PbGeSe₂ (No. 129), constrained to the PbSnSe₂ lattice
functional: HSEsol
computed band gap: 0.7 eV